Si-terminated (0001) surface of 4H-SiC with one hydrogen atom adsorbed on each terminal Si, C atom (in CHF2; bonded to H and 2 F, and to Si of the surface) of reacted CF2 (turned into CHF2 (with H from the slab, on Si)), coverage 1.02 × 10¹⁴ cm⁻²
functional: PBEsol ΔSCF on r2SCAN+rVV10 geometries
remark: other products may be lower
C 1s core-level binding energy (CLBE, from the surface's pre-adsorption vacuum level, aligned to one measured peak): 293.35 eV
E_B(C 1s) − E_B(substrate C 1s): 5.19 eV

Sn(NMe2)4 adsorbed on hydroxylated monoclinic HfO2(-111), with 2.3 terminal OH and 2.3 bridging OH per nm², molecular adsorption, coverage 0.76 nm⁻²
functional: r2SCAN+rVV10
remark: at best metastable, as a reacted form is lower in r2SCAN+rVV10
adsorbate charge state from Bader charge analysis (net charge, electron gain negative): 0.07 e
adsorption-induced vacuum level shift: -0.36 eV

substitutional Ti at the Nb site 0.7 Å below the Si-terminated NbSi2(10-12) surface
functional: BEEF-vdW on rescaled rev-vdW-DF2 geometries
remark: the same calculation in rev-vdW-DF2 missed its lab check on pure metals
substitutional formation energy E_form (Ti supplied by solid titanium, Nb removed to solid niobium): -0.04 eV
segregation energy relative to the equivalent site 4.1 Å below the surface (negative if this site is favored): -0.14 eV

gas-phase dissociative electron attachment e⁻ + SnMe2(OMe) → SnMe(OMe)⁻ + CH3
functional: PBE0-D3(BJ)//ωB97X-D3(BJ)
remark: not checked against measurements
thermochemical onset at 0 K: 0.56 eV

the aqueous cleavage of the Si-O bond of Si(OSi(OH)3)(OH)2-OSi(OH)3 (a cluster model of SiO2) by HF with H3O⁺, 3 further explicit waters, etchant at 1 mol/L, its parts already together, associative path
functional: r2SCAN-D4/SMD//B3LYP-D4
remark: this method missed its lab check; the change with temperature is unreliable
log10 of the Eyring rate constant per bond (s⁻¹) at 80 °C and 1 M preassociated etchant: 4.0

clean Cu(111) surface, reaction C4H4N* + H2 → pyrrole + H* at a full inhibitor layer of pyrrole (bound by pyrrole → C4H4N* + ½ H2; 4.0 per nm²), supercell area 1.48 nm², p_gas = 10 Pa
functional: transition-state theory on optB88-vdW//r2SCAN+rVV10
remark: r2SCAN+rVV10 missed its lab check on layers' densities and losses; the loss may only thin the layer
log10 of the net rate per site in s⁻¹ at 150 °C, ignoring competing reactions: -7.7
log10 of the net rate per site in s⁻¹ at 250 °C, ignoring competing reactions: -5.7
log10 of the net rate per site in s⁻¹ at 350 °C, ignoring competing reactions: -4.4
log10 of the net rate per site in s⁻¹ at 450 °C, ignoring competing reactions: -3.4

wurtzite Al0.67Sc0.33N alloyed with Ga at 33.3% of the cation sites, zero pressure, single Sc16Al16Ga16N48 SQS realization, uniform (no nucleation or domain walls) switching through the layered hexagonal structure
functional: r2SCAN+rVV10
spontaneous polarisation along c, taken as half the switched charge: 114.6 μC/cm²
average anion displacement relative to the cations: 1.125 angstrom
path-averaged Z* per anion: -3.02 e

gas-phase reaction Si(NEt2)(OMe)3 → Si(NHEt)(OMe)3 + C2H4
functional: PBE0-D3(BJ)
remark: not checked against measurements
enthalpy of activation at 298 K (one step): 281.6 kJ mol⁻¹
entropy of activation at 298 K and 1 bar (one step): -8 J/(mol K)

gas-phase reaction MoCp(allyl)(CO)2 + NH3 → MoCp(NH2)(CO)2 + propene
functional: transition-state theory on r2SCAN-D4//PBE0-D3(BJ)
remark: not checked against measurements; the barrier from the reactants' complex may be much higher
common logarithm of the pseudo-unimolecular rate constant in s⁻¹ at 200 °C with the co-reactant at 100 Pa: -8.3
common logarithm of the pseudo-unimolecular rate constant in s⁻¹ at 300 °C with the co-reactant at 100 Pa: -6.4
common logarithm of the pseudo-unimolecular rate constant in s⁻¹ at 400 °C with the co-reactant at 100 Pa: -5.0

the reaction cyclo[CH(SiH2)CHCHCHCH]* → (Cp)* + SiH2* on Si-terminated CoSi2(111)
functional: r2SCAN+rVV10//rev-vdW-DF2
remark: not checked against measurements
ΔE of reaction with adsorbates at infinite separation: -0.23 eV

adsorbed SiH2N(CH3)2 on the Si-terminated (011) facet of PtSi (axes chosen so that b < a < c)
functional: optB88-vdW//rev-vdW-DF2
remark: the same calculation in rev-vdW-DF2 missed its lab check
formation energy relative to CH4(g), NH3(g), SiH4(g) and H2(g): -0.22 eV

one Fe atom on free-standing pristine monolayer 1H-WSe2, where it lands, in a periodic sheet of 81 atoms
functional: r2SCAN+rVV10
ε_HOMO relative to E_vac on the atom's side: -4.41 eV
LUMO energy referenced to vacuum at the atom-bearing face: -3.49 eV

reaction in which H2O2 in water oxidizes the gallium–antimony bond of the GaSb model cluster GaCl2(H2O)-SbH2, 3 additional explicit water molecules, 1 M etchant, stepwise oxidation
functional: ωB97M-V/SMD//B3LYP-D4
remark: this method missed its lab check; includes the metal's uptake of water; the metal may hold too few waters
relative electronic energy of the pre-reactive complex (separated reactants set to zero): -52.7 kJ mol⁻¹
electronic energy of the intermediate relative to the separated reactants (with the bond whole and no new group other than water on the metal after the oxidant has split): -326.3 kJ/mol
electronic energy of the second transition state relative to the separated reactants (Ga-O forms and Ga-Sb breaks): -310.6 kJ/mol
electronic energy of the post-reactive complex measured from the reactants at infinite separation: -395.1 kJ mol⁻¹

wurtzite GaN with Er on 8.33% of the cation sites, stress-free, one quasi-random Ga44Er4N48 cell, lowest unconstrained path found for polarization reversal in 48 formula units
functional: HSE06 on r2SCAN+rVV10 geometries
remark: 4f levels left out
calculated band-gap energy (at the transition state): 3.00 eV

decomposition of adsorbed TaNBr2 to adsorbed TaNBr and adsorbed Br on the nitrogen-terminated (10-11) face of ε-TaN
functional: r2SCAN+rVV10//rev-vdW-DF2
remark: the same calculation in rev-vdW-DF2 missed its lab check
activation energy from the adsorbed reactant: 0.33 eV

Ir(111) clean surface, reaction Cl* + SiMe3* → SiMe3Cl (ligand's removal by a reducing agent's fragment; following SiMe3Cl → SiMe3* + Cl*; the grafted Si is bonded to one Ir of the surface), 1.02 nm² supercell
functional: r2SCAN+rVV10
d(Si–Cl) at the TS (bond formed): 2.44 angstrom
d(Si–Ir) at the TS (bond cleaved): 4.29 angstrom
TS bond length r(Cl–Ir), shortest of 3 bonds broken in the reaction: 2.35 angstrom
TS bond length r(Cl–Ir), longest of 3 bonds broken in the reaction: 3.67 angstrom
lower bound on the imaginary frequency of the transition state: 148 cm^-1

gaseous BCl2(OH)⁻, doublet, anion of: dichloro(hydroxy)borane
functional: ωB97X-D3(BJ)
remark: the ion is at best metastable
net atomic charge of boron in the Hirshfeld scheme: -0.12 e
lowest Hirshfeld partial charge on any Cl atom: -0.34 e
most positive chlorine Hirshfeld atomic charge: -0.30 e
Hirshfeld partial charge of the OH fragment: -0.23 e
Hirshfeld N_α − N_β for the B atom: 0.67
minimum Cl atomic spin population (Hirshfeld): 0.11

SiHCl3(a) → SiHCl2(a) + Cl(a) step on the C49-TiSi2(021) slab terminated by Si (bulk cell with a < c < b)
functional: optB88-vdW//rev-vdW-DF2
remark: not checked against measurements
ΔE of reaction with adsorbates at infinite separation: -1.14 eV

gas-phase reaction Y(EtCp)3 + HF → Y(EtCp)2F + EtCpH
functional: PBE0-D3(BJ)
remark: not checked against measurements; the reactants first form a complex; the barrier from the reactants' complex may be much higher
ΔH^‡ at 298 K for one step, referenced to isolated reactants: -35.4 kJ mol⁻¹
activation entropy ΔS‡ at 298 K and 1 bar, elementary step, referenced to the isolated reactants: -149 J/(mol K)

substitutional nitrogen (N_O) near the interface in an amorphous Al2O3-on-InGaZnO4 stack, both layers amorphous, d_int = 2.5 Å (in a-InGaZnO4, from interface #1)
functional: r²SCAN
remark: one site in one model; the glass itself may hold the carrier; a nearby site is lower; a lower state of another sort isn't counted; includes a wider rearrangement of the stack; the same calculation in HSE06 missed its lab check
Fermi level above the amorphous InGaZnO4 VBM at which charge states +2 and +1 have equal formation energy: 0.84 eV

Si(100)-p(2×2) + 13.5 H/nm², adsorbed on the bare buckled-dimer surface, removal of one surface atom as SiH2(g), 1.18 nm² supercell
functional: RPBE//r2SCAN+rVV10
remark: not checked against measurements; a rebuilt layer, which a real surface needn't reach; an upper bound
E_removal (easiest site found, any ligands from the surface): 2.33 eV

C filling a single Ni vacancy 3.8 Å beneath the δ-Ni2Si(100) surface with Ni termination, lattice parameters b < a < c, C moves off the lattice site on relaxation
functional: rev-vdW-DF2
remark: this method missed its lab check on pure metals; the clean slab may be magnetic
E_sub (C vs. CH4(g) − 2 H2(g), Ni vs. FM solid Ni): 3.91 eV

gaseous GaH2(NH3), name: amminedihydridogallium
functional: binary-encounter-Bethe (BEB) theory on Hartree-Fock orbitals with an ωB97M-V threshold
remark: not checked against measurements
50 eV total electron ionisation (EI) cross-section: 7.30 Å²
70 eV total electron ionisation (EI) cross-section: 7.47 Å²
100 eV total electron ionisation (EI) cross-section: 7.13 Å²
200 eV total electron ionisation (EI) cross-section: 5.65 Å²
500 eV total electron ionisation (EI) cross-section: 3.45 Å²
1000 eV total electron ionisation (EI) cross-section: 2.17 Å²

Si3H8/Ti5Si3(0001) with mixed Si/Ti termination
functional: detailed balance with unit sticking on RPBE//rev-vdW-DF2
remark: the same calculation in rev-vdW-DF2 missed its lab check on binding energies; its magnetic state may differ from rev-vdW-DF2's; the program warned about an electronic state
log10(k_d/s⁻¹) for desorption at 200 °C: 2.8
log10(k_d/s⁻¹) for desorption at 300 °C: 5.4
log10(k_d/s⁻¹) for desorption at 400 °C: 7.3